Computed values

formula & space group & method & volume per atom [Å3/atom] \\
\hline
Zr3S2Se2Te2 & P3m1 & r2SCAN+rVV10 & 26 \\